{"compound": "orthorhombic potassium thioantimonate", "method": "r2SCAN+rVV10 shifted to the HSE06 gap", "refractive index extrapolated to infinite wavelength": 2.01, "electronic part of the relative permittivity (ε_el)": 4.04, "index of refraction n for 589 nm light": 2.10, "double refraction at long wavelengths": 0.003, "refractive-index anisotropy at 589 nm": 0.005, "ν_d": 15}
{"compound": "hexagonal scandium titanium boride (ScTiB4)", "space_group": "#191", "method": "r²SCAN", "lightness (L*)": 74, "a* value": -1, "b* (CIELAB color)": -3, "CIELAB chroma C*": 3}
{"compound": "Ca6Zn16N", "space_group": "Im-3m", "method": "r²SCAN", "real part of the dielectric constant at a wavelength of 633 nm": -13, "imaginary part of the dielectric function at 633 nm": 21}
{"compound": "orthorhombic ordered Mg0.5Zn2.5Ga", "space_group": "#71", "method": "r²SCAN", "reflectivity at 450 nm [%]": 71, "reflectivity at 550 nm [%]": 72, "reflectivity at 633 nm [%]": 72, "reflectivity at 650 nm [%]": 72}
{"compound": "tetragonal barium strontium chromium oxide (BaSr2CrO5)", "space_group": "#140", "method": "r2SCAN+U", "minimum chromium–oxygen bond distance d_min [Å]": 1.76, "minimum strontium–oxygen bond distance d_min [Å]": 2.48, "minimum barium–oxygen bond distance d_min [Å]": 2.84}
{"compound": "triclinic C3H14F5N", "space_group": "#2", "method": "r2SCAN+rVV10", "V_zz(N) [×10²¹ V/m²]": -2.18, "N quadrupolar asymmetry parameter η_Q": 0.12, "N NQCC (absolute value) [MHz]": 1.08, "highest zero-field quadrupole resonance frequency of the N nuclei [MHz]": 0.839}
{"compound": "tetragonal protactinium copper silicide (PaCu4Si3)", "space_group": "#123", "method": "r²SCAN", "Si–Si nearest-neighbor distance [Å]": 2.30, "minimum copper–silicon bond distance d_min [Å]": 2.37, "minimum protactinium–silicon bond distance d_min [Å]": 3.04}
{"compound": "monoclinic La4SnPSe2", "space_group": "#10", "method": "r2SCAN+rVV10", "bulk resistivity times mean free path along the axis where the product is largest [×10⁻¹⁶ Ω m²]": 31.5}